Simulation summary

Task: estimate the SevenNet-0 (machine-learned potential) result for Ag6AsNO8 (P23) (remark: doubtful: the cell and its end members may not have kept one structure).
Answer: mixing energy relative to Ag3AsO4 and Ag3NO4 in the P-43n structure 8.392 meV/atom